1. Ba2PbSnO6 in P4/mmm: PBEsol formation energy per atom -2.06 eV atom⁻¹